formula  space group  theory  nearest neighbours (Au–Al) [Å]  nearest neighbours (Au–Au) [Å]
Au5Al4  Immm  r2SCAN  2.68  2.72